DFT results

| Crystal | Symmetry | System | Functional | Remark | Result |
|---|---|---|---|---|---|
| AlN | - | Ca-for-Al substitution, charge 0, spin 1/2, about Cs symmetry, nucleus: N with 4 Al at 1.86 to 1.90 Å, 2.78 Å from the atom with the most spin, mean of 2 alike | hybrid DFT (HSE06) | - | principal component of A(¹⁴N) with the smallest absolute value 0.41 MHz; principal component of A(¹⁴N) with the second-largest magnitude 0.43 MHz; ¹⁴N hyperfine A-tensor eigenvalue with the largest absolute value 10.3 MHz; core spin-polarisation contribution to the ¹⁴N Fermi contact term -3.13 MHz |
| cubic CuBe | Pm$\bar{3}$m | under (110)[1$\bar{1}$1] shear, all other stress components relaxed | DFT-PBEsol | - | Cauchy shear stress at 1.4% shear strain 0.67 GPa; Cauchy shear stress at 3.5% shear strain 1.56 GPa; Cauchy shear stress at 7% shear strain 2.87 GPa; Cauchy shear stress at 10.5% shear strain 3.86 GPa; Cauchy shear stress at 14% shear strain 4.23 GPa; Cauchy shear stress at 17.5% shear strain 4.77 GPa |
| 4H-SiC | - | Ag-for-Si substitution, 4H polytype, hexagonal silicon site, q = -1, 2 unpaired spins, without phonon-carrier scattering, defect density 1e20 cm⁻³ | r2SCAN + T-matrix and Boltzmann transport | this method missed its lab check on dopants that give free carriers; leaves out scattering by the defect's spin or reorientation; rough, as its electronic state depends on the k-points; the force constants are rough; sensitive to a small gap between the defect's levels | average mass-only phonon-defect scattering rate at 2 THz 0.72 ns⁻¹; average mass-only phonon-defect scattering rate at 3 THz 5.3 ns⁻¹; average mass-only phonon-defect scattering rate at 4 THz 33 ns⁻¹; average mass-only phonon-defect scattering rate at 6 THz 370 ns⁻¹; average mass-only phonon-defect scattering rate at 8 THz 85 ns⁻¹; average mass-only phonon-defect scattering rate at 12 THz 64 ns⁻¹ |
| reaction Rh(Me-amd)(CO)2* → Rh(Me-amd)(CO)* + CO* on Rh(111) precovered with 6.4 CH3 per nm² | - | 1.57 nm² cell, Me-amd: N,N'-dimethylacetamidinate | harmonic transition-state theory on RPBE//rev-vdW-DF2 | the saddle has no imaginary mode on a rigid slab; any barrier to entering the layer is left out; may be too fast, as any rise to the separated fragments isn't counted | log10 of the reactive uptake coefficient at 300 °C, excluding site blocking by the layer -9.3 |